* gaseous MoMeF3, name: trifluoro(methyl)molybdenum: ωB97M-V without VV10//ωB97X-D3(BJ) net dipole moment 0.62 D
* CH$_3$NC(CH$_2$)O(ads) → CH$_3$NC(CH)O(ads) + H(ads) on the Ru(10$\bar{1}$1) surface: RPBE//rev-vdW-DF2 activation energy from the adsorbed reactant 0.38 eV
* a-SiO$_2$ slab with 4.1 surface OH per nm², reaction OH* + MeSO3H → O3SMe* + H2O (MeSO3H = methanesulfonic acid), in-plane cell area 1.45 nm²: r2SCAN+rVV10 (remark: one patch of a glass that a learned potential made; the slab has a lower form) length of the Si-O bond created by the reaction, measured in the product 1.67 Å
* isolated slab with 8 metal-atom layers built from bulk P42/nmc HfO$_2$ in the (112) orientation, planes indexed using lattice constants 3.6, 3.6, 5.2 Å, surface oxygen replaced by NH, 3 on each face of the 36 Å² cell: r2SCAN on r2SCAN+rVV10 geometries (remark: not checked against measurements; sensitive to the arrangement of H) absolute vacuum-level difference between the two surfaces 0.00 eV
* Ta2AlC (P63/mmc), interstitial Cu: RPBE on r2SCAN geometries (remark: not checked against measurements) solution energy of Cu relative to bulk Cu 0.81 eV
* B4-type AlN with 50% of its cation sites occupied by Sc, columnar dopant ordering along the c axis, supercell of Al$_{24}$Sc$_{24}$N$_{48}$, σ$_{ij}$ = 0 for all components: HSE06 static dielectric tensor component ε$_{11}$ = ε$_{22}$ at constant strain (3 ∥ c) 9.93, clamped static relative permittivity along the c axis 16.01
* SiH$_3$OH adsorbed at the Ru/Si-terminated (110) face of CsCl-type RuSi: optB88-vdW//rev-vdW-DF2 (remark: the same calculation in rev-vdW-DF2 missed its lab check) surface binding energy of the adsorbate, E$_b$ (negative if bound) -1.56 eV, E$_f$ [H$_2$O(g)/SiH$_4$(g)/H$_2$(g) reference] -2.25 eV
* gas-phase dissociative electron attachment e⁻ + BMe2(NEtMe) → BMe(NEtMe) + CH3⁻: B2GP-PLYP-D3(BJ)//ωB97X-D3(BJ) (remark: not checked against measurements) 0 K thermochemical limit for the reaction 4.29 eV
* B4 ZnO, V$_\text{O}$–N$_\text{O}$, charge +1, atom: Zn with 1 N at 1.86 Å and 2 O at 1.93 Å, 1.9 Å from the defect: PBEsol ΔSCF on r2SCAN geometries (remark: such values missed their lab check, which had only other elements) E$_B$(Zn 2p) − E$_B$(Zn 2p, perfect crystal) 0.59 eV
* gaseous Hf(O)H⁺, rearranged, cation of: hydridooxohafnium: ωB97M-V//ωB97X-D3(BJ) spin degeneracy of the electronic ground state 3
* NaPd$_3$O$_4$ (Pm$\bar{3}$n), DFT-r2SCAN optimised crystal structure: r2SCAN ρ₀λ figure of merit in the constant-mean-free-path approximation 21.3 ×10⁻¹⁶ Ω m²
* CF$_2$Br⁺ + F + 2e⁻ channel in electron ionization of gaseous CF$_3$Br: CCSD(T)//ωB97X-D3(BJ) 0 K thermochemical limit for the reaction 13.56 eV
* the reaction SiH2F* → SiHF* + H* on Mo(321): optB88-vdW//rev-vdW-DF2 (remark: not checked against measurements) ΔE of reaction with adsorbates at infinite separation -0.36 eV
* antipolar orthorhombic (Pbca) Hf0.5Zr0.5O2 with Ge on 6.25% of the cation sites, clamped to the polar phase's (111) plane at +3% biaxial strain, in its own lowest orientation, one quasi-random Hf15Zr15Ge2O64 cell: r2SCAN+rVV10 ECN of Ge 4.9, mean bond distance of Ge to its bonded neighbours 1.900 Å, ECN of Hf 6.7, mean bond distance of Hf to its bonded neighbours 2.149 Å, ECN of Zr 6.7, mean bond distance of Zr to its bonded neighbours 2.161 Å
* adsorbate-free Co(0001), Mo atom (bonded to 6 F) of intact adsorbed MoF6, areal coverage of 1.19 per square nanometer: PBEsol ΔSCF on r2SCAN+rVV10 geometries (remark: its lab check passed, but had no case like this; its calibration, in a metal, may not carry over; at best metastable, as a reacted form is lower; about the mean of a spin-split line; less sure for a transition metal in a compound) Mo 3d5/2 core-electron binding energy (CEBE) from E$_F$ on a scale anchored to one measured line 230.08 eV
* amorphous indium-zinc oxide (5:1 In:Zn), In atom (bonded to 6 O; 3.25 Å from the defect) at an O vacancy (charge 0; the missing O was bonded to 3 In; nearest metals In at 1.9 Å, In at 2.5 Å, In at 2.5 Å, In at 3.1 Å and In at 3.3 Å): LAK on r2SCAN geometries (remark: such values missed their lab check, which had only other elements; a learned potential made the glass; it may ionize in a larger cell) QCC C_Q for In-115 184 MHz